Computed values

When a neutral Se antisite on the S site (SeS) in CdZnSSe (P3m1, #156) (-1.5% biaxial strain in the (0001) plane of the ordered structure, 36-atom supercell, referenced to the pure elements) is calculated with LDA, the defect formation enthalpy ΔHf is 0.33 eV.